Simulation summary

formula, space group, theory, surface energy [J/m²]
antiperovskite Mn3ZnN (100), Pm-3m, DFT (r2SCAN), 1.34